Q: What does r²SCAN+U give for Ba2NiPtO6 in P-3m1?
A: The E_hull is 14 meV atom⁻¹, the density ρ is 7.25 g/cm^3 and the formation energy with SOC is -1.845 eV per atom.